Calculated properties

[r2SCAN meta-GGA] Ni₃S (space group Cmcm), under biaxial strain of +1.5% in the (001) plane: maximum first-shell bond length around nickel = 2.189 Å, strain perpendicular to the (001) plane = -3.076 %
[r2SCAN meta-GGA] WRuCoNi (space group Pmmm): maximum first-shell bond length around nickel = 2.621 Å
[r2SCAN meta-GGA] V4Ni (space group C2/m), +1.5% biaxial strain in the (001) plane: maximum first-shell bond length around nickel = 2.955 Å, strain perpendicular to the (001) plane = -1.412 %
[r2SCAN meta-GGA] Na₂NiZnO₄ (space group P2/m), ε_[100] = +2.4%, uniaxial: maximum first-shell bond length around nickel = 1.926 Å, mean transverse strain ε_trans = -0.556 %
[r2SCAN meta-GGA] TaNb₃Ni₂ (space group Amm2): maximum first-shell bond length around nickel = 2.847 Å
[HSE06 hybrid DFT] wolframite-type NiMoO₄, under biaxial strain of -2% in the (010) plane (remark: not the ground state): maximum first-shell bond length around nickel = 2.121 Å, strain perpendicular to the (010) plane = 2.002 %
[r2SCAN meta-GGA] Nb₅Ni (space group Cmmm), under biaxial strain of +1% in the (001) plane: maximum first-shell bond length around nickel = 3.271 Å, strain perpendicular to the (001) plane = -0.985 %